Simulation summary

r2SCAN+rVV10 predicts that monoclinic C$_2$HCsN$_8$ [Pc] has an electron effective mass along a of 2.9 m0 and an electron effective mass along b of 6.9 m0.
r2SCAN predicts that monoclinic Ti$_4$TaIn [C2/m] has a resistivity–mean free path product along the worst axis of 26.9 ×10⁻¹⁶ Ω m².
r2SCAN+U gives triclinic LaNp$_4$O$_{12}$ [P$\bar{1}$] a mean net atomic charge of La from Bader analysis of 2.19 e, a mean net atomic charge of Np from Bader analysis of 2.78 e and a mean net atomic charge of O from Bader analysis of -1.11 e.
r2SCAN+U predicts that monoclinic V$_2$MoF$_8$ [C2/m] has an average atomic basin volume of vanadium from Bader analysis of 9.1 Å3, an average atomic basin volume of molybdenum from Bader analysis of 13.1 Å3 and an average atomic basin volume of fluorine from Bader analysis of 13.7 Å3.
r2SCAN gives tetragonal LaIrPtP$_2$ [P4/nmm] an enthalpy of formation of -1.17 eV per atom.
r2SCAN predicts that rhombohedral CaCu$_3$S$_3$ [R$\bar{3}$] has an elastic constant C$_{11}$ of 126 GPa, an elastic constant C$_{12}$ of 59.5 GPa, an elastic constant C$_{13}$ of 42.1 GPa, an elastic constant C$_{33}$ of 104 GPa, an elastic constant C$_{44}$ of 26.3 GPa and an elastic constant C$_{14}$ of 0.5 GPa.
r2SCAN gives tetragonal Y$_2$MnPt$_3$Ga$_4$ [P$\bar{4}$m2] a Ga 4s orbital occupancy per atom of 1.2, a centroid of the occupied Ga 4s PDOS (E$_F$ = 0) of -7.04 eV, a Ga 4p orbital occupancy per atom of 2.4 and a centroid of the occupied Ga 4p PDOS (E$_F$ = 0) of -3.31 eV.
r2SCAN gives hexagonal ZrPdZn [P$\bar{6}$2m] an average atomic basin volume of zirconium from Bader analysis of 14.5 Å3, an average atomic basin volume of palladium from Bader analysis of 21.6 Å3 and an average atomic basin volume of zinc from Bader analysis of 15.6 Å3.
r2SCAN+U predicts that BaNd2CoO5 [Immm] has an average atomic basin volume of barium from Bader analysis of 24.2 Å3, an average atomic basin volume of neodymium from Bader analysis of 16.4 Å3, an average atomic basin volume of cobalt from Bader analysis of 9.1 Å3 and an average atomic basin volume of oxygen from Bader analysis of 13.8 Å3.
r2SCAN gives tetragonal Cs₂EuP₄O₁₂ [I4̄, #82] an enthalpy of formation of -2.57 eV per atom.
r2SCAN+U gives monoclinic TlFeAlF$_6$ [C2] a local magnetic moment on Fe of 3.50 Bohr magnetons.
HSE06 predicts that triclinic BiVS$_2$ [P$\bar{1}$] has a computed energy band gap of 0.00 eV.
r2SCAN predicts that rhombohedral Au$_4$Al$_2$Sn [R$\bar{3}$m] has an Au 5d partial density of states at the Fermi level per eV per Au atom of 0.072, an Al 3p partial density of states at the Fermi level per eV per Al atom of 0.23, a Sn 5s partial density of states at the Fermi level per eV per Sn atom of 0.077 and a Sn 5p partial density of states at the Fermi level per eV per Sn atom of 0.41.
r2SCAN predicts that monoclinic Cr$_2$Rh$_8$Zn [C2/m] has an average atomic basin volume of chromium from Bader analysis of 9.8 Å3, an average atomic basin volume of rhodium from Bader analysis of 14.9 Å3 and an average atomic basin volume of zinc from Bader analysis of 10.6 Å3.
r2SCAN+rVV10 predicts that monoclinic Tl$_3$Br$_5$Cl [C2/m] has an occupied Cl 3p band centre relative to the VBM of -1.94 eV.
r2SCAN gives tetragonal ZrIn$_2$Ga [I4/mmm] an enthalpy of formation of -0.40 eV per atom.
r2SCAN+rVV10 shifted to the HSE06 gap predicts that monoclinic C$_3$H$_5$N$_2$NaO$_4$S [P2$_1$/c] has an absorption threshold for vertical transitions at α = 1 μm⁻¹ of 6.30 eV, a computed offset of the absorption onset above the band gap of 0.02 eV, an absorption threshold for vertical transitions at α = 10 μm⁻¹ of 6.41 eV, a direct absorption coefficient at 589 nm of 0.00 per μm and a limiting efficiency of a 0.5-micrometre-thick solar cell based on the direct absorption spectrum of 0.0 %.
r2SCAN+rVV10 gives orthorhombic Rb$_2$NiAs$_2$ [Cmcm] an average electron effective mass of 0.38 m0.
r2SCAN predicts that monoclinic Hf$_2$TiPd$_4$P$_4$ [Pm] has a DOS at E$_F$ of 0.10 per eV per atom.
r2SCAN predicts that tetragonal YNiAuSi$_2$ [I$\bar{4}$m2] has a Si–Si nearest-neighbor distance of 2.33 Å, a minimum gold–silicon bond distance d$_{min}$ of 2.43 Å, a minimum nickel–silicon bond distance d$_{min}$ of 2.43 Å and a minimum yttrium–silicon bond distance d$_{min}$ of 3.10 Å.
r2SCAN+rVV10 predicts that orthorhombic BaAuBi$_2$ [Cmcm] has a wavelength of the reflectance dip of 510 nm and a reflectance at the dip minimum of 41 %.
r2SCAN predicts that orthorhombic YCmZr$_2$O$_7$ [Imma] has a total moment μ$_{tot}$ of 0.00 μB per formula unit.
r2SCAN gives SrCuZnGe2 [I-4m2] an enthalpy of formation of -0.43 eV per atom.
HSE06 gives trigonal RaMnO$_2$ [P3$_1$21] a computed smallest direct gap of 2.47 eV and a computed energy gap including spin-orbit interaction of 2.27 eV.
r2SCAN gives LaNiPN [P4/nmm] a real permittivity ε′ at 633 nm of 6.6 and an imaginary dielectric function ε$_2$(633 nm) of 5.1.
r2SCAN+U+rVV10 predicts that LiBiMnBr6 [P-31c] has a hole effective mass in the ab plane of 4.4 m0 and an effective hole mass along the crystallographic c axis of 3.1 m0.
r2SCAN predicts that Na3CeRh2Se6 [C2/m] has a Ce 5d orbital occupancy per atom of 1.9, a Ce 4f orbital occupancy per atom of 1.2, a centroid of the occupied Ce 4f PDOS (E$_F$ = 0) of -0.38 eV, a Rh 4d orbital occupancy per atom of 7.9, a centroid of the occupied Rh 4d PDOS (E$_F$ = 0) of -3.13 eV and a Se 4p orbital occupancy per atom of 4.6.
r2SCAN+rVV10 gives orthorhombic NiSeCl [Pmmn] a Ni 3d partial density of states at the Fermi level per eV per Ni atom of 0.35, a Se 4p partial density of states at the Fermi level per eV per Se atom of 0.45 and a Cl 3p partial density of states at the Fermi level per eV per Cl atom of 0.13.
r2SCAN+rVV10 predicts that orthorhombic KSO$_2$Br [Pmmn] has a density-of-states mass of conduction electrons of 6.1 m0, an effective density of states in the conduction band at 300 K of 3.7e+20 per cm³, a CB1–CB2 separation of 0.00 eV, a hole effective mass of 0.64 m0, a m$_h$* (DOS) of 8.9 m0 and an effective valence band density of states (300 K) of 6.7e+20 per cm³.
r2SCAN predicts that rhombohedral Mg$_4$PtCu$_2$ [R$\bar{3}$m] has a real permittivity ε′ at 633 nm of -16 and an imaginary dielectric function ε$_2$(633 nm) of 21.
r2SCAN gives monoclinic Mo$_2$Rh$_2$Pt$_5$ [C2/m] a resistivity–mean free path product along the worst axis of 15.3 ×10⁻¹⁶ Ω m².
r2SCAN gives hexagonal ZrBeGe [P6$_3$/mmc] a volume per atom of 15.1 Å³/atom.